1. low-density a-InGaZnO4 model with ρ = 4.75 g·cm⁻³, O atom (bonded to 2 Ga and 1 Zn; 3.62 Å from the defect) at interstitial H (charge -1; as a hydroxyl; nearest metals Zn at 2.6 Å, Zn at 2.6 Å, In at 2.7 Å, Ga at 2.8 Å and Ga at 3.1 Å): r2SCAN (remark: such values missed their lab check; a learned potential made the glass; metals trap two of the electrons, and in HSE06 such forms are almost never as stable as charge +1) quadrupole coupling C_Q of ¹⁷O 4.92 MHz, field-gradient asymmetry η 0.60
2. amorphous In-Zn oxide (In:Zn = 1:1), O atom (bonded to 2 In and 2 Zn; 3.48 Å from the defect) at an O vacancy (charge +2; the missing O was bonded to 3 In and 1 Zn; nearest metals Zn at 2.1 Å, In at 2.2 Å, In at 2.5 Å, In at 2.7 Å and Zn at 3.4 Å): LAK on r2SCAN geometries (remark: such values missed their lab check; a learned potential made the glass) quadrupole coupling C_Q of ¹⁷O -1.24 MHz
3. a-In–Ga–Zn–O with cation ratio In:Ga:Zn = 1:3:2, O atom (bonded to 1 In, 1 Ga and 1 Zn; 2.79 Å from the defect) at an O vacancy holding one H (charge -1; as H on metal; the missing O was bonded to 2 Ga and 1 Zn; nearest metals Zn at 1.2 Å, Ga at 1.8 Å, Ga at 2.2 Å, Zn at 3.1 Å and Zn at 3.6 Å): HSE06 on r2SCAN geometries (remark: such values missed their lab check; a learned potential made the glass; metals trap two of the electrons, and in HSE06 such forms are almost never as stable as charge +1; includes a lasting rearrangement of the glass) quadrupole coupling C_Q of ¹⁷O 4.66 MHz
4. a-In–Ga–Zn–O with cation ratio In:Ga:Zn = 4:1:1, O atom (bonded to 1 In and 2 Zn at 1.82 to 2.06 Å), defect-free, melt-quenched sample 2: LAK on r2SCAN geometries (remark: such values missed their lab check; a learned potential made the glass) quadrupole coupling C_Q of ¹⁷O 3.40 MHz
5. a-In–Ga–Zn–O with cation ratio In:Ga:Zn = 1:1:2, O atom (bonded to 1 Ga and 2 Zn at 1.82 to 1.93 Å), defect-free, melt-quenched sample 2: HSE06 on r2SCAN geometries (remark: such values missed their lab check; a learned potential made the glass) quadrupole coupling C_Q of ¹⁷O 3.78 MHz
6. amorphous oxide of In and Ga in the atomic ratio 3:1, O atom (bonded to 2 In and 1 Ga; to 3 In and 1 Ga without the defect; 2.74 Å from the defect) at an O vacancy holding two H (charge +2; as one H on metal and a hydroxyl; the missing O was bonded to 2 In and 2 Ga; nearest metals Ga at 2.0 Å, In at 2.2 Å, Ga at 2.2 Å, In at 2.7 Å and Ga at 3.4 Å): HSE06 on r2SCAN geometries (remark: such values missed their lab check; a learned potential made the glass) quadrupole coupling C_Q of ¹⁷O -4.89 MHz